Within r2SCAN+rVV10, the ligand transfer O* + MoF6 → O-MoF5* + F*, which hands F to a top Al atom (originally bonded to 3 O) on bare (0001) surface of α-Al2O3 (surface unit cell of 1.37 nm²) (remark: not checked against measurements) is found to have an activation barrier relative to the adsorbed state of 0.07 eV, an ETS relative to the separated reactants of -2.31 eV and an overall activation energy, taken as the largest climb from any state to a later one of 0.07 eV.
Within HSE06-D3(BJ)//r2SCAN+rVV10, the ligand transfer F* + GaCl3 → Cl* + GaFCl2, which hands Cl to a top Hf atom (originally bonded to 5 F and 3 O) on fluorinated m-HfO2(-111) with 18.3 F/nm² (surface unit cell of 1.31 nm²) (remark: r2SCAN+rVV10 missed its lab check on barriers; a higher saddle may lie on the way; other bonds change too; the starting site has a lower form; the surface is metastable, as it has a lower form) is found to have an activation barrier relative to the adsorbed state of 0.70 eV, an ETS relative to the separated reactants of -0.34 eV, a reverse barrier from the adsorbed products of 0.33 eV and a max_(i<j) (Ej − Ei) along the reaction path, including desorption of 1.75 eV.